We ran r2SCAN+rVV10 on RbNaO (#166) and found that its bulk modulus is 20 GPa.